Relaxed structures from a DFT study of Mn on Ga's site next to P on N's site in GaN (P63mc)

They can include metastable forms and reference structures, such as a clean host or a free molecule. Learned potentials proposed many of the starting structures, and made any amorphous part.

A periodic cell (Ga149MnN149P, charge +2, net moment 2 μB), relaxed in HSE06:
300
Lattice="15.9242 0 0 -7.9621 13.7908 0 0 0 15.534" pbc="T T T"
Ga -0.013 1.831 0.017
Ga 6.382 1.831 0.017
Ga 9.561 1.835 0
Ga 12.733 1.835 0
Ga -1.656 4.607 0.01
Ga 8.025 4.607 0.01
Ga 11.147 4.6 0.002
Ga -3.196 7.361 0.002
Ga -0.041 7.404 0.01
Ga 3.185 7.37 0.017
Ga 6.41 7.404 0.01
Ga 9.565 7.361 0.002
Ga -4.778 10.101 0.002
Ga -1.596 10.111 0.002
Ga 1.592 10.12 0
Ga 4.778 10.12 0
Ga 7.965 10.111 0.002
Ga -6.392 12.811 0.01
Ga -3.163 12.811 0.01
Ga 0.006 12.867 0
Ga 3.185 12.871 0
Ga 6.363 12.867 0
Ga 3.185 1.593 0.064
Ga 1.379 4.719 0.063
Ga 4.99 4.72 0.064
N 0 1.839 1.959
N 3.185 1.813 1.974
N 6.369 1.839 1.959
N 9.555 1.84 1.951
N 12.738 1.84 1.951
N -1.601 4.599 1.957
N 1.57 4.61 1.974
N 4.799 4.61 1.974
N 7.97 4.599 1.957
N 11.147 4.598 1.952
N -3.187 7.356 1.952
N -0.006 7.361 1.957
N 3.185 7.354 1.959
N 6.375 7.361 1.957
N 9.556 7.356 1.952
N -4.778 10.111 1.952
N -1.594 10.112 1.952
N 1.591 10.113 1.951
N 4.778 10.113 1.951
N 7.963 10.112 1.952
N -6.372 12.863 1.957
N -3.183 12.863 1.957
N -0.001 12.87 1.951
N 3.185 12.871 1.951
N 6.37 12.87 1.951
Ga 1.575 0.903 2.611
Ga 4.794 0.903 2.611
Ga 7.97 0.914 2.591
Ga 11.147 0.917 2.589
Ga 14.323 0.914 2.591
Ga -0.023 3.671 2.611
Ga 3.185 3.677 2.569
Ga 6.392 3.671 2.611
Ga 9.562 3.675 2.596
Ga 12.731 3.675 2.596
Ga -1.6 6.44 2.595
Ga 7.969 6.44 2.595
Ga 11.147 6.436 2.592
Ga 1.586 6.459 2.611
Ga 4.783 6.459 2.611
Ga -3.186 9.193 2.592
Ga -0.002 9.202 2.596
Ga 3.185 9.204 2.591
Ga 6.371 9.202 2.596
Ga 9.555 9.193 2.592
Ga -4.778 11.943 2.595
Ga -1.586 11.946 2.596
Ga 7.956 11.946 2.596
Ga 1.594 11.953 2.589
Ga 4.775 11.953 2.589
N 7.965 0.918 4.541
N 11.147 0.919 4.541
N 14.329 0.918 4.541
N 3.185 3.677 4.526
N 9.556 3.676 4.544
N 12.737 3.676 4.544
N -1.594 6.436 4.544
N 7.963 6.436 4.544
N 11.147 6.435 4.542
N -3.185 9.194 4.542
N 0 9.196 4.544
N 3.185 9.197 4.541
N 6.369 9.196 4.544
N 9.554 9.194 4.542
N -4.778 11.95 4.544
N -1.591 11.951 4.544
N 1.593 11.952 4.541
N 4.776 11.952 4.541
N 7.96 11.951 4.544
N 1.588 0.916 4.552
N 4.781 0.916 4.552
N -0.006 3.675 4.552
N 6.375 3.675 4.552
N 1.591 6.441 4.552
N 4.778 6.441 4.552
Ga -0.009 1.834 5.179
Ga 3.185 1.835 5.168
Ga 6.378 1.834 5.179
Ga 9.557 1.837 5.178
Ga 12.736 1.837 5.178
Ga -1.601 4.6 5.179
Ga 1.589 4.598 5.168
Ga 4.78 4.598 5.168
Ga 7.97 4.6 5.179
Ga 11.147 4.598 5.18
Ga -3.188 7.356 5.178
Ga -0.007 7.361 5.179
Ga 3.185 7.365 5.179
Ga 6.376 7.361 5.179
Ga 9.557 7.356 5.178
Ga -4.778 10.11 5.178
Ga -1.594 10.112 5.18
Ga 1.592 10.116 5.178
Ga 4.777 10.116 5.178
Ga 7.963 10.112 5.18
Ga -6.371 12.862 5.179
Ga -3.184 12.862 5.179
Ga 0.002 12.869 5.178
Ga 3.185 12.871 5.176
Ga 6.367 12.869 5.178
N -0.005 1.836 7.131
N 3.185 1.835 7.129
N 6.374 1.836 7.131
N 9.555 1.838 7.131
N 12.738 1.838 7.131
N -1.597 4.599 7.131
N 1.589 4.599 7.129
N 4.78 4.599 7.129
N 7.966 4.599 7.131
N 11.147 4.597 7.132
N -3.186 7.355 7.13
N -0.004 7.358 7.131
N 3.185 7.36 7.131
N 6.373 7.358 7.131
N 9.555 7.355 7.13
N -4.778 10.112 7.13
N -1.593 10.113 7.132
N 1.592 10.114 7.131
N 4.777 10.114 7.131
N 7.962 10.113 7.132
N -6.371 12.866 7.131
N -3.185 12.866 7.131
N 0 12.871 7.131
N 3.185 12.871 7.13
N 6.369 12.871 7.131
Ga 1.583 0.91 7.745
Ga 4.786 0.91 7.745
Ga -0.013 3.674 7.745
Ga 3.185 3.677 7.722
Ga 6.382 3.674 7.745
Ga 1.589 6.448 7.745
Ga 4.78 6.448 7.745
Ga 7.969 0.915 7.764
Ga 11.147 0.917 7.764
Ga 14.325 0.915 7.764
Ga 9.558 3.676 7.763
Ga 12.735 3.676 7.763
Ga -1.597 6.438 7.762
Ga 7.967 6.438 7.762
Ga 11.147 6.436 7.763
Ga -3.186 9.193 7.763
Ga -0.001 9.198 7.763
Ga 3.185 9.202 7.764
Ga 6.37 9.198 7.763
Ga 9.555 9.193 7.763
Ga -4.778 11.946 7.762
Ga -1.589 11.949 7.763
Ga 7.958 11.949 7.763
Ga 1.594 11.953 7.764
Ga 4.775 11.953 7.764
N 1.584 0.914 9.711
N 4.785 0.914 9.711
N 7.962 0.919 9.72
N 11.147 0.919 9.718
N 14.331 0.919 9.72
N -0.009 3.673 9.711
N 3.185 3.677 9.705
N 6.378 3.673 9.711
N 9.555 3.676 9.719
N 12.738 3.676 9.719
N -1.593 6.436 9.717
N 1.592 6.445 9.711
N 4.777 6.445 9.711
N 7.962 6.436 9.717
N 11.147 6.436 9.717
N -3.186 9.193 9.717
N 0 9.195 9.719
N 3.185 9.194 9.72
N 6.369 9.195 9.719
N 9.555 9.193 9.717
N -4.778 11.951 9.717
N -1.592 11.952 9.719
N 1.593 11.952 9.718
N 4.777 11.952 9.718
N 7.961 11.952 9.719
Ga 3.185 1.813 10.249
Ga 1.57 4.61 10.249
Ga 4.799 4.61 10.249
Ga -0.009 1.834 10.345
Ga 6.378 1.834 10.345
Ga -1.603 4.601 10.344
Ga 7.972 4.601 10.344
Ga 11.147 4.599 10.347
Ga -0.01 7.362 10.344
Ga 3.185 7.365 10.345
Ga 6.379 7.362 10.344
Ga -1.595 10.112 10.347
Ga 7.964 10.112 10.347
Ga -6.371 12.86 10.344
Ga -3.184 12.86 10.344
Ga 9.558 1.838 10.351
Ga 12.736 1.838 10.351
Ga -3.188 7.357 10.35
Ga 9.557 7.357 10.35
Ga -4.778 10.109 10.35
Ga 1.591 10.117 10.351
Ga 4.778 10.117 10.351
Ga 0.002 12.869 10.351
Ga 3.185 12.871 10.352
Ga 6.367 12.869 10.351
N 0.004 1.841 12.308
N 6.365 1.841 12.308
N 9.553 1.84 12.306
N 12.74 1.84 12.306
N 3.185 1.903 12.269
N -1.58 4.599 12.302
N 1.648 4.565 12.269
N 4.721 4.565 12.269
N 7.949 4.599 12.302
N 11.147 4.6 12.301
N 0.004 7.342 12.302
N 6.365 7.342 12.302
N -3.184 7.354 12.305
N 3.185 7.35 12.308
N 9.553 7.354 12.305
N -4.778 10.115 12.305
N -1.596 10.111 12.301
N 1.591 10.111 12.306
N 4.778 10.111 12.306
N 7.965 10.111 12.301
N -6.361 12.881 12.302
N -3.194 12.881 12.302
N -0.003 12.871 12.306
N 3.185 12.871 12.305
N 6.372 12.871 12.306
Mn 3.185 3.677 12.538
Ga 7.976 0.911 12.947
Ga 11.147 0.917 12.943
Ga 14.317 0.911 12.947
Ga 9.562 3.675 12.94
Ga 12.731 3.675 12.94
Ga -1.6 6.439 12.947
Ga 7.969 6.439 12.947
Ga 11.147 6.438 12.942
Ga -3.187 9.192 12.942
Ga -0.002 9.201 12.94
Ga 3.185 9.211 12.947
Ga 6.372 9.201 12.94
Ga 9.556 9.192 12.942
Ga -4.778 11.944 12.947
Ga -1.587 11.946 12.94
Ga 7.956 11.946 12.94
Ga 1.594 11.953 12.943
Ga 4.775 11.953 12.943
Ga 1.549 0.898 12.965
Ga 4.82 0.898 12.965
Ga -0.04 3.651 12.965
Ga 6.409 3.651 12.965
Ga 1.595 6.483 12.965
Ga 4.774 6.483 12.965
P 3.185 3.677 14.704
N 1.556 0.854 14.899
N 4.813 0.854 14.899
N 7.964 0.918 14.897
N 11.147 0.916 14.894
N 14.33 0.918 14.897
N -0.075 3.679 14.899
N 6.444 3.679 14.899
N 9.574 3.672 14.889
N 12.719 3.672 14.889
N -1.602 6.441 14.898
N 7.971 6.441 14.898
N 11.147 6.435 14.894
N 1.553 6.5 14.899
N 4.816 6.5 14.899
N -3.185 9.194 14.894
N -0.006 9.214 14.889
N 3.185 9.196 14.897
N 6.375 9.214 14.889
N 9.554 9.194 14.894
N -4.778 11.941 14.898
N -1.578 11.937 14.889
N 7.947 11.937 14.889
N 1.595 11.953 14.894
N 4.774 11.953 14.894

A periodic cell (Ga149MnN149P, charge +1, net moment 3 μB), relaxed in HSE06:
300
Lattice="15.9242 0 0 -7.9621 13.7908 0 0 0 15.534" pbc="T T T"
Ga 3.2 1.83 0.008
Ga 12.734 1.86 0.005
Ga -1.631 4.644 0.008
Ga 1.593 4.618 0.008
Ga 4.77 4.593 0
Ga 11.133 4.603 0.001
Ga 7.96 10.097 0.001
Ga -6.35 12.814 0.008
Ga 3.188 12.873 -0.001
Ga 6.385 12.854 0.005
P 0.011 1.847 1.744
N 6.391 1.842 1.945
N 9.536 1.844 1.945
N 7.958 4.598 1.949
N -3.205 7.374 1.947
N 3.199 7.373 1.946
N 6.368 7.351 1.949
N 9.548 7.351 1.95
N -4.771 10.087 1.947
N -1.592 10.114 1.95
N 1.594 10.116 1.95
N 4.772 10.094 1.945
N 0.003 12.872 1.95
N 3.262 1.832 1.952
N 12.667 1.841 1.951
N 4.774 4.595 1.951
N 11.14 4.6 1.953
N -1.638 4.676 1.955
N 1.625 4.669 1.953
N -0.002 7.371 1.953
N 7.961 10.105 1.953
N -6.325 12.793 1.955
N 6.335 12.807 1.951
N -3.173 12.862 1.953
N 3.179 12.868 1.953
Ga 1.79 0.795 2.637
Ga 14.14 0.808 2.635
Ga 4.835 0.908 2.595
Ga 7.964 0.917 2.589
Ga 11.095 0.914 2.593
Ga 3.186 3.679 2.594
Ga 6.37 3.678 2.586
Ga 9.547 3.68 2.587
Ga 12.729 3.686 2.597
Ga -0.009 3.912 2.637
Ga 4.778 6.436 2.587
Ga 7.958 6.434 2.587
Ga 11.139 6.439 2.588
Ga -1.617 6.496 2.598
Ga 1.612 6.492 2.595
Ga -3.182 9.196 2.592
Ga 0.001 9.207 2.589
Ga 3.184 9.197 2.59
Ga 6.368 9.186 2.587
Ga 9.553 9.185 2.588
Ga -4.738 11.901 2.598
Ga -1.581 11.947 2.589
Ga 1.587 11.949 2.589
Ga 4.746 11.909 2.593
Ga 7.964 11.938 2.597
N 4.786 0.916 4.545
N 7.963 0.918 4.541
N 11.14 0.919 4.545
N 3.181 3.676 4.544
N 6.368 3.676 4.539
N 9.552 3.677 4.54
N 12.739 3.679 4.547
N -1.596 6.447 4.548
N 1.594 6.446 4.546
N 4.775 6.436 4.539
N 7.96 6.435 4.54
N 11.146 6.437 4.54
N -3.183 9.196 4.543
N 0.001 9.199 4.541
N 3.184 9.196 4.542
N 6.367 9.192 4.54
N 9.555 9.192 4.54
N -4.769 11.944 4.548
N 4.773 11.947 4.545
N -1.588 11.951 4.541
N 1.592 11.952 4.541
N 7.962 11.951 4.547
N 1.616 0.904 4.56
N 14.311 0.908 4.558
N -0.002 3.706 4.561
Ga 0.002 1.84 5.149
Ga 3.203 1.842 5.193
Ga 6.376 1.84 5.182
Ga 9.549 1.841 5.182
Ga 12.722 1.845 5.194
Ga -1.608 4.613 5.195
Ga 1.605 4.612 5.193
Ga 4.78 4.599 5.176
Ga 7.96 4.597 5.177
Ga 11.139 4.601 5.177
Ga -3.192 7.361 5.183
Ga 0 7.364 5.182
Ga 3.189 7.361 5.182
Ga 6.369 7.353 5.177
Ga 9.551 7.353 5.177
Ga -4.776 10.105 5.183
Ga -1.591 10.114 5.18
Ga 1.593 10.115 5.179
Ga 4.776 10.108 5.182
Ga 7.961 10.105 5.177
Ga -6.364 12.85 5.195
Ga -3.178 12.867 5.182
Ga 0.001 12.871 5.179
Ga 3.181 12.869 5.181
Ga 6.366 12.854 5.194
N 0.001 1.84 7.112
N 3.189 1.839 7.139
N 6.372 1.84 7.132
N 9.554 1.84 7.132
N 12.737 1.84 7.14
N -1.596 4.601 7.14
N 1.595 4.601 7.139
N 4.778 4.598 7.128
N 7.96 4.597 7.129
N 11.143 4.598 7.128
N -3.189 7.356 7.132
N 0 7.358 7.132
N 3.186 7.357 7.132
N 6.368 7.354 7.129
N 9.552 7.354 7.129
N -4.778 10.11 7.132
N -1.592 10.114 7.131
N 1.593 10.114 7.131
N 4.778 10.112 7.132
N 7.961 10.109 7.128
N -6.369 12.867 7.14
N -3.182 12.87 7.132
N 0.001 12.872 7.131
N 3.185 12.872 7.132
N 6.37 12.869 7.14
Ga 1.592 0.919 7.76
Ga 4.784 0.916 7.767
Ga 7.963 0.919 7.768
Ga 11.142 0.918 7.768
Ga 14.334 0.921 7.762
Ga -0.001 3.678 7.76
Ga 3.19 3.681 7.767
Ga 6.37 3.678 7.766
Ga 9.551 3.679 7.766
Ga 12.731 3.682 7.766
Ga -1.594 6.445 7.766
Ga 1.593 6.444 7.767
Ga 4.778 6.436 7.766
Ga 7.96 6.435 7.765
Ga 11.143 6.437 7.766
Ga -3.184 9.195 7.767
Ga 0.001 9.198 7.767
Ga 3.184 9.195 7.768
Ga 6.369 9.191 7.766
Ga 9.553 9.19 7.766
Ga -4.771 11.947 7.766
Ga 4.773 11.949 7.767
Ga 7.962 11.943 7.766
Ga -1.589 11.951 7.767
Ga 1.592 11.952 7.767
N 1.592 0.918 9.723
N 4.781 0.917 9.718
N 7.963 0.919 9.72
N 11.145 0.919 9.719
N 14.336 0.922 9.726
N -0.001 3.679 9.723
N 3.187 3.679 9.718
N 6.368 3.677 9.72
N 9.552 3.678 9.719
N 12.733 3.68 9.715
N -1.594 6.443 9.715
N 1.592 6.442 9.718
N 4.776 6.435 9.719
N 7.96 6.435 9.718
N 11.144 6.436 9.718
N -3.184 9.195 9.718
N 0.001 9.197 9.718
N 3.185 9.195 9.72
N 6.369 9.192 9.719
N 9.553 9.192 9.718
N -4.772 11.948 9.715
N 7.961 11.945 9.715
N -1.59 11.952 9.718
N 1.593 11.953 9.719
N 4.776 11.951 9.719
Ga 0.005 1.842 10.347
Ga 3.195 1.841 10.339
Ga 12.732 1.844 10.34
Ga -1.604 4.608 10.334
Ga 1.599 4.606 10.339
Ga -6.367 12.856 10.334
Ga 6.37 12.862 10.34
Ga 6.373 1.839 10.353
Ga 9.553 1.84 10.353
Ga 4.779 4.598 10.355
Ga 7.96 4.597 10.354
Ga 11.14 4.6 10.354
Ga -3.189 7.358 10.351
Ga -0.001 7.361 10.352
Ga 3.186 7.358 10.353
Ga 6.369 7.353 10.354
Ga 9.551 7.353 10.353
Ga -4.777 10.108 10.351
Ga -1.592 10.114 10.353
Ga 1.593 10.115 10.353
Ga 4.777 10.111 10.353
Ga 7.961 10.106 10.354
Ga -3.181 12.868 10.352
Ga 0.001 12.871 10.353
Ga 3.184 12.871 10.353
N 0.011 1.846 12.344
N 3.198 1.84 12.296
N 6.373 1.838 12.306
N 9.555 1.84 12.307
N 12.733 1.847 12.298
N -1.614 4.615 12.287
N 1.6 4.609 12.295
N 4.772 4.594 12.31
N 7.958 4.595 12.307
N 11.142 4.598 12.308
N -3.192 7.358 12.303
N -0.002 7.359 12.305
N 3.186 7.359 12.306
N 6.366 7.352 12.307
N 9.55 7.352 12.306
N -4.779 10.106 12.303
N -1.592 10.114 12.305
N 1.593 10.116 12.306
N 4.779 10.113 12.307
N 7.96 10.108 12.307
N -6.365 12.844 12.287
N -3.183 12.868 12.305
N 0.002 12.871 12.306
N 3.188 12.873 12.306
N 6.373 12.862 12.298
Ga 1.637 0.879 12.874
Ga 4.789 0.914 12.938
Ga 7.964 0.918 12.939
Ga 11.142 0.919 12.939
Ga 14.307 0.904 12.875
Ga -0.012 3.739 12.874
Ga 3.182 3.677 12.94
Ga 6.368 3.676 12.942
Ga 9.549 3.679 12.942
Ga 12.731 3.686 12.939
Ga 4.775 6.435 12.942
Ga 7.958 6.434 12.942
Ga 11.142 6.438 12.942
Ga -1.6 6.454 12.938
Ga 1.593 6.45 12.938
Ga -3.184 9.195 12.938
Ga 0.001 9.199 12.941
Ga 3.184 9.197 12.939
Ga 6.368 9.189 12.942
Ga 9.554 9.188 12.942
Ga -4.766 11.937 12.938
Ga 4.774 11.947 12.938
Ga 7.965 11.94 12.939
Ga -1.588 11.951 12.941
Ga 1.594 11.953 12.941
N 1.615 0.84 14.849
N -0.055 3.742 14.849
N 4.777 0.912 14.892
N 7.966 0.918 14.891
N 11.161 0.923 14.893
N 14.354 0.929 14.86
N 3.161 3.664 14.9
N 6.36 3.674 14.896
N 9.55 3.677 14.895
N 12.736 3.687 14.897
N 1.586 6.442 14.892
N 4.769 6.43 14.896
N 7.956 6.432 14.895
N 11.143 6.437 14.895
N -1.603 6.463 14.89
N -3.181 9.197 14.889
N 0.003 9.201 14.894
N 3.185 9.199 14.891
N 6.367 9.189 14.895
N 9.554 9.189 14.895
N -4.76 11.931 14.89
N 7.968 11.942 14.897
N -1.585 11.953 14.894
N 1.599 11.957 14.894
N 4.787 11.962 14.893
Mn 0.053 1.872 15.067
Ga 6.375 1.837 15.529
Ga 9.554 1.841 15.528
Ga 7.955 4.596 15.532
Ga 6.365 7.349 15.532
Ga -3.197 7.368 15.53
Ga -0.005 7.368 15.532
Ga 3.186 7.362 15.529
Ga 9.547 7.351 15.532
Ga -4.772 10.097 15.53
Ga -1.591 10.115 15.53
Ga 1.595 10.118 15.53
Ga 4.778 10.112 15.528
Ga -3.177 12.861 15.532
Ga 0.005 12.871 15.531

A periodic cell (Ga149MnN149P, net moment 4 μB), relaxed in HSE06:
300
Lattice="15.9242 0 0 -7.9621 13.7908 0 0 0 15.534" pbc="T T T"
Ga 4.777 4.597 -0.001
Ga 11.146 4.597 -0.001
Ga 7.962 10.112 -0.001
P 0 1.839 1.733
N 6.394 1.844 1.95
N 9.53 1.844 1.95
N -3.203 7.373 1.95
N 3.202 7.373 1.95
N -4.77 10.089 1.95
N 4.77 10.089 1.95
N 3.269 1.837 1.954
N 12.654 1.837 1.954
N 4.782 4.6 1.953
N 7.962 4.601 1.951
N 11.142 4.6 1.953
N -1.634 4.671 1.954
N 1.633 4.671 1.954
N 0 7.368 1.953
N 6.373 7.353 1.951
N 9.551 7.353 1.951
N -1.593 10.113 1.951
N 1.592 10.113 1.951
N 7.962 10.107 1.953
N -6.327 12.798 1.954
N 6.326 12.798 1.954
N -3.173 12.864 1.953
N 0 12.871 1.951
N 3.173 12.864 1.953
Ga 1.778 0.812 2.624
Ga 14.145 0.812 2.624
Ga 4.831 0.913 2.592
Ga 7.962 0.917 2.591
Ga 11.092 0.913 2.592
Ga 3.188 3.679 2.588
Ga 6.373 3.68 2.586
Ga 9.55 3.68 2.586
Ga 12.735 3.679 2.588
Ga 0 3.892 2.624
Ga 4.781 6.437 2.586
Ga 7.962 6.435 2.587
Ga 11.142 6.437 2.586
Ga -1.614 6.486 2.592
Ga 1.614 6.486 2.592
Ga -3.183 9.195 2.591
Ga 0 9.203 2.587
Ga 3.182 9.195 2.591
Ga 6.37 9.189 2.586
Ga 9.554 9.189 2.586
Ga -4.745 11.908 2.592
Ga -1.585 11.947 2.587
Ga 1.584 11.947 2.587
Ga 4.744 11.908 2.592
Ga 7.962 11.948 2.588
N 4.787 0.916 4.547
N 7.962 0.917 4.544
N 11.136 0.916 4.547
N 3.184 3.677 4.545
N 6.371 3.677 4.541
N 9.553 3.677 4.541
N 12.739 3.677 4.545
N -1.595 6.446 4.547
N 1.595 6.446 4.547
N 4.777 6.437 4.541
N 7.962 6.435 4.541
N 11.146 6.437 4.541
N -3.183 9.195 4.544
N 0 9.197 4.541
N 3.182 9.195 4.544
N 6.368 9.193 4.541
N 9.555 9.193 4.541
N -4.77 11.944 4.547
N -1.59 11.95 4.541
N 1.589 11.95 4.541
N 4.769 11.944 4.547
N 7.962 11.952 4.545
N 1.617 0.905 4.56
N 14.306 0.905 4.56
N 0 3.706 4.56
Ga 0 1.839 5.141
Ga 3.201 1.842 5.19
Ga 6.375 1.84 5.182
Ga 9.548 1.84 5.182
Ga 12.723 1.842 5.19
Ga -1.604 4.609 5.19
Ga 1.603 4.609 5.19
Ga 4.78 4.599 5.174
Ga 7.962 4.598 5.177
Ga 11.143 4.599 5.174
Ga -3.19 7.359 5.182
Ga 0 7.361 5.18
Ga 3.189 7.359 5.182
Ga 6.37 7.354 5.177
Ga 9.553 7.354 5.177
Ga -4.776 10.107 5.182
Ga -1.592 10.114 5.179
Ga 1.591 10.114 5.179
Ga 4.775 10.107 5.182
Ga 7.962 10.109 5.174
Ga -6.365 12.855 5.19
Ga -3.18 12.868 5.18
Ga 0 12.87 5.179
Ga 3.179 12.868 5.18
Ga 6.364 12.855 5.19
N 0 1.839 7.109
N 3.187 1.839 7.139
N 6.371 1.84 7.132
N 9.552 1.84 7.132
N 12.736 1.839 7.139
N -1.595 4.599 7.139
N 1.594 4.599 7.139
N 4.78 4.598 7.127
N 7.962 4.597 7.13
N 11.144 4.598 7.127
N -3.188 7.356 7.132
N 0 7.358 7.131
N 3.187 7.356 7.132
N 6.37 7.354 7.13
N 9.553 7.354 7.13
N -4.778 10.11 7.132
N -1.593 10.113 7.132
N 1.592 10.113 7.132
N 4.777 10.11 7.132
N 7.962 10.11 7.127
N -6.369 12.868 7.139
N -3.183 12.87 7.131
N 0 12.871 7.132
N 3.182 12.87 7.131
N 6.368 12.868 7.139
Ga 1.588 0.922 7.764
Ga 4.782 0.917 7.766
Ga 7.962 0.919 7.768
Ga 11.141 0.917 7.766
Ga 14.336 0.922 7.764
Ga 0 3.672 7.764
Ga 3.19 3.681 7.765
Ga 6.371 3.679 7.766
Ga 9.553 3.679 7.766
Ga 12.733 3.681 7.765
Ga -1.593 6.441 7.766
Ga 1.592 6.441 7.766
Ga 4.779 6.436 7.766
Ga 7.962 6.435 7.766
Ga 11.145 6.436 7.766
Ga -3.185 9.194 7.768
Ga 0 9.195 7.768
Ga 3.184 9.194 7.768
Ga 6.37 9.192 7.766
Ga 9.553 9.192 7.766
Ga -4.773 11.949 7.766
Ga 4.772 11.949 7.766
Ga 7.962 11.945 7.765
Ga -1.591 11.951 7.768
Ga 1.59 11.951 7.768
N 1.587 0.922 9.728
N 4.782 0.916 9.715
N 7.962 0.918 9.718
N 11.142 0.916 9.715
N 14.336 0.922 9.728
N 0 3.672 9.728
N 3.19 3.681 9.712
N 6.37 3.678 9.718
N 9.553 3.678 9.718
N 12.733 3.681 9.712
N -1.593 6.441 9.715
N 1.592 6.441 9.715
N 4.778 6.436 9.718
N 7.962 6.435 9.718
N 11.145 6.436 9.718
N -3.184 9.194 9.718
N 0 9.195 9.719
N 3.184 9.194 9.718
N 6.37 9.192 9.718
N 9.554 9.192 9.718
N -4.773 11.949 9.715
N 4.772 11.949 9.715
N 7.962 11.945 9.712
N -1.592 11.951 9.719
N 1.591 11.951 9.719
Ga 3.194 1.843 10.34
Ga 12.729 1.843 10.34
Ga -1.602 4.603 10.34
Ga 1.601 4.603 10.34
Ga -6.369 12.86 10.34
Ga 6.368 12.86 10.34
Ga 0 1.839 10.38
Ga 6.371 1.839 10.353
Ga 9.552 1.839 10.353
Ga 4.78 4.599 10.356
Ga 7.962 4.597 10.355
Ga 11.143 4.599 10.356
Ga -3.187 7.356 10.353
Ga 0 7.357 10.355
Ga 3.186 7.356 10.353
Ga 6.37 7.354 10.355
Ga 9.553 7.354 10.355
Ga -4.777 10.111 10.353
Ga -1.593 10.113 10.355
Ga 1.592 10.113 10.355
Ga 4.777 10.111 10.353
Ga 7.962 10.109 10.356
Ga -3.183 12.87 10.355
Ga 0 12.871 10.355
Ga 3.183 12.87 10.355
N 3.208 1.847 12.285
N 6.375 1.841 12.303
N 9.549 1.841 12.303
N 12.715 1.847 12.285
N -1.612 4.613 12.285
N 1.611 4.613 12.285
N 4.779 4.598 12.308
N 7.962 4.598 12.307
N 11.144 4.598 12.308
N -3.19 7.358 12.303
N 0 7.356 12.306
N 3.189 7.358 12.303
N 6.37 7.354 12.307
N 9.553 7.354 12.307
N -4.777 10.107 12.303
N -1.593 10.113 12.306
N 1.592 10.113 12.306
N 4.776 10.107 12.303
N 7.962 10.11 12.308
N -6.366 12.846 12.285
N 6.365 12.846 12.285
N -3.184 12.87 12.306
N 0 12.871 12.306
N 3.183 12.87 12.306
N 0 1.839 12.386
Ga 1.656 0.882 12.904
Ga 4.79 0.919 12.944
Ga 7.962 0.919 12.942
Ga 11.133 0.919 12.944
Ga 14.267 0.882 12.904
Ga 3.187 3.679 12.944
Ga 6.371 3.678 12.944
Ga 9.552 3.678 12.944
Ga 12.736 3.679 12.944
Ga 0 3.751 12.904
Ga -1.599 6.447 12.944
Ga 1.598 6.447 12.944
Ga 4.778 6.436 12.944
Ga 7.962 6.435 12.943
Ga 11.145 6.436 12.944
Ga -3.185 9.194 12.942
Ga 0 9.195 12.944
Ga 3.184 9.194 12.942
Ga 6.369 9.192 12.944
Ga 9.554 9.192 12.944
Ga -4.771 11.941 12.944
Ga 4.77 11.941 12.944
Ga 7.962 11.949 12.944
Ga -1.591 11.951 12.944
Ga 1.591 11.951 12.944
N 1.713 0.849 14.837
N 14.21 0.849 14.837
N 0 3.817 14.837
N 4.806 0.916 14.893
N 7.962 0.917 14.892
N 11.118 0.916 14.893
N 3.183 3.677 14.899
N 6.371 3.679 14.897
N 9.552 3.679 14.897
N 12.74 3.677 14.899
N 4.779 6.436 14.897
N 7.962 6.435 14.895
N 11.144 6.436 14.897
N -1.604 6.462 14.893
N 1.604 6.462 14.893
N -3.183 9.195 14.892
N 0 9.198 14.895
N 3.182 9.195 14.892
N 6.37 9.191 14.897
N 9.553 9.191 14.897
N -4.76 11.928 14.893
N -1.589 11.949 14.895
N 1.588 11.949 14.895
N 4.76 11.928 14.893
N 7.962 11.953 14.899
Mn 0 1.839 15.029
Ga 3.208 1.831 15.53
Ga 6.381 1.84 15.531
Ga 9.543 1.84 15.531
Ga 12.715 1.831 15.53
Ga -1.598 4.621 15.53
Ga 1.597 4.621 15.53
Ga 7.962 4.599 15.532
Ga -3.192 7.364 15.531
Ga 0 7.36 15.528
Ga 3.191 7.364 15.531
Ga 6.371 7.354 15.532
Ga 9.552 7.354 15.532
Ga -4.773 10.103 15.531
Ga -1.593 10.113 15.53
Ga 1.592 10.113 15.53
Ga 4.772 10.103 15.531
Ga -6.351 12.854 15.53
Ga -3.181 12.869 15.528
Ga 0 12.871 15.53
Ga 3.18 12.869 15.528
Ga 6.35 12.854 15.53
